Calculated properties

Sc4HfTiO10 (Cm), Hg substituting for Sc (site 1 of 4), 1 in 12 / DD-r2SCANH / calculated maximum bandgap in the neighbourhood of the Fermi energy 3.221 eV / calculated highest occupied to lowest unoccupied eigenvalue gap 2.251 eV / total spin moment m_s of the cell 1 μB / maximum local spin moment 0.393 μB
hexagonal CsVI3 (P63/mmc, #194), neutral vanadium vacancy (Vac_V), 30-atom cell / r2SCAN+D3(BJ) (remark: not the ground state) / calculated highest occupied to lowest unoccupied eigenvalue gap 0.209 eV
ZrPd14Au (P4/mmm), neutral C interstitial, 32-atom cell, from the pure elements / GAM (remark: doubtful: it includes the strain energy of another functional's geometry) / energy of formation 1.73 eV
(101) tetragonal Sc2Sb surface (P4/nmm, #129), 11.0 Å film / r²SCAN / electronic density of states near the Fermi level (within about 0.2 eV) 1.266 states/eV per atom
(11-20) rhombohedral Sc4Au3In surface (R-3m, #166), 12.0 Å film / r2SCAN+SOC / work function 3.82 eV
(010) monoclinic TlAuI6 surface (C2/m, #12), 11.2 Å film / HSE06 / ionization energy 6.57 eV
CoNi4Si10 (I4/m), (100) surface, 8.5 Å film / r²SCAN / nearest-neighbor distance averaged over all atoms 2.255 Å / distance between the top and bottom atomic planes of the slab 7.450 Å / shortest nearest-neighbor distance 2.209 Å
Y3Pt2Ga4 (C2/m) / r²SCAN / calculated energy band gap 0.00 eV
(010) monoclinic Ca3Pd4Sn2 surface (C2/m, #12), 6.8 Å film / r²SCAN / work function 3.63 eV
tetragonal NbWMo6 (P4/mmm, #123), neutral tungsten on the molybdenum site (W_Mo) (site 1 of 3), 32-atom cell / HSE06 / electronic density of states near the Fermi level (within about 0.4 eV) 0.384 states/eV per atom
triclinic Ag7Cu (P-1, #2), neutral copper on the silver site (Cu_Ag) (site 1 of 4), 24-atom cell / r²SCAN (remark: doubtful: the k-mesh, or the interpolation on it, may be too coarse) / electronic density of states near the Fermi level (within about 0.4 eV) 0.239 states/eV per atom
tetragonal BaMgAgGe2 (I-4m2, #119) / r2SCAN+D3(BJ) / electronic density of states near the Fermi level (within about 0.4 eV) 0.258 states/eV per atom
tetragonal Li2Cd2Ag (P4/m, #83) / WC / electronic density of states near the Fermi level (within about 0.4 eV) 0.308 states/eV per atom
tetragonal Ru2PtCoAl4 (P4/mmm, #123) / OFR2 / electronic density of states near the Fermi level (within about 0.4 eV) 0.430 states/eV per atom
monoclinic In2Ga2Se3Te (Cm, #8), neutral tellurium vacancy (V_Te), 48-atom cell / r2SCAN+D3(BJ) / average displacement of first-nearest-neighbor atoms away from the defect site -0.341 Å / largest displacement of a host atom 0.761 Å
tetragonal Ba5Mg (P4/mmm, #123) / PBEsol / electronic density of states near the Fermi level (within about 0.2 eV) 1.679 states/eV per atom / G_H 6.33 GPa / Young's modulus E in the Hill approximation 15.55 GPa / elastic constant C11 20.10 GPa / elastic constant C12 2.94 GPa / elastic constant C13 7.59 GPa
Sc5HfN4, (100) film, about 13 Å thick (on the ordered crystal's own axes) / r²SCAN / electronic density of states near the Fermi level (within about 0.2 eV) 0.434 states/eV per atom
(010) orthorhombic ScCoP surface (Pnma, #62), 9.3 Å film / LDA / calculated energy band gap 0.00 eV
tetragonal Fr2AgAuCl6 (I4/mmm, #139), neutral native silver interstitial (Ag_i), 30-atom cell / PBEsol (remark: doubtful: the moment doesn't fit the electron count, so bands are partly filled on this k-mesh) / calculated maximum bandgap in the neighbourhood of the Fermi energy 1.250 eV / calculated highest occupied to lowest unoccupied eigenvalue gap 0.000 eV
hexagonal TiMoCN (P63mc, #186), phosphorus substitutional on nitrogen (P_N), 1 in 8 / HSE06 (remark: doubtful: it includes the strain energy of another functional's geometry) / substitutional energy 2.19 eV
Ti3In2Se6 (C2/m) / r²SCAN / cell parameter a 6.272 Å / unit-cell parameter b 10.87 Å / length of lattice vector c 8.033 Å / density 5.322 g/cc / nearest-neighbor distance averaged over all atoms 2.682 Å / conventional unit-cell parameter β 105.2 °
(110) Heusler VRu2Ga surface, 6.3 Å film / r²SCAN / nearest-neighbor distance averaged over all atoms 2.506 Å / distance between the top and bottom atomic planes of the slab 4.781 Å / shortest nearest-neighbor distance 2.477 Å
rhombohedral CoCu (R-3m, #166), gold substitutional on copper (Au_Cu) (next to 3 Co and 9 Cu), 25% Au / LDA / electronic density of states near the Fermi level (within about 0.4 eV) 0.819 states/eV per atom / spin polarization P close to the Fermi level -53.97 % / total spin moment m_s of the cell 6.369 μB / maximum local spin moment 1.644 μB
hexagonal Rb6HgS4 (P63mc, #186), bromine substitutional on sulfur (Br_S) (8-fold site), 1 in 16 / r²SCAN / substitutional energy -0.14 eV